formula  space group  theory  remark  result
InSn$_{2}$I$_{5}$  I4/mcm  DFT-HSE06  or more  effective mass m* of electrons along the axis of largest mass from the HSE06 hybrid functional 50 m_0
defect chalcopyrite HgGa$_{2}$Te$_{4}$  I$\bar{4}$  DD-RSH-CAM with spin-orbit coupling  -  calculated lowest direct band-to-band transition energy minus band gap in DD-RSH-CAM 0.00 eV